Computed values

Sc8CoAu5Cu2 (space group I4/mmm) was studied in PET-OMat-S (machine-learned potential), where its cell volume per atom equals 18.6 A^3/atom.

In₆Ga₂Te₅SeS₂ (space group Cm) was studied in MACE-MPA-0+D3(BJ) (machine-learned potential), where its cell volume per atom equals 31.1 A^3/atom.

Within vdW-DF-C09, TiTa₂ (space group I4/mmm) is found to have a cell volume per atom of 17.3 A^3/atom.

La₂Ni₃PdAu₃ (space group Cm) was studied in r2SCAN, where its cell volume per atom equals 18.0 A^3/atom.

Ti₂Mo₃Si₃ (space group Ibam) was studied in MACE-MPA-0 (machine-learned potential), where its cell volume per atom equals 14.6 A^3/atom.

Within MACE-MPA-0 (machine-learned potential), RhPtO₂ (space group R-3m) is found to have a cell volume per atom of 12.4 A^3/atom.

Pb₄SnSe₅ (space group C2/m) was studied in MACE-MPA-0 (machine-learned potential), where its cell volume per atom equals 29.7 A^3/atom.

Within SevenNet-0 (machine-learned potential), Mg₂HfGeO₆ (space group R3) is found to have a cell volume per atom of 10.9 A^3/atom.